Crystal	Space group	System	Functional	Remark	Result
Chevrel-phase NpMo6Se8	R-3	+1.5% biaxial strain in the (0001) plane, other dimensions held	r2SCAN meta-GGA	-	net magnetic moment 0.26 μB/atom
FeGaIn	Pmmm, no. 47	-	DFT (PBEsol)	doubtful	net magnetic moment 0.03 μB/atom
Ti4CuNi	P4/mmm, no. 123	-	mBEEF	-	density of states within about 0.2 eV of the Fermi level 0.643 states/eV per atom
ordered Hf0.5Ti2.5C2	P3m1, no. 156	pressure: 12 GPa	DFT-LDA	-	density of states within about 0.2 eV of the Fermi level 0.343 states/eV per atom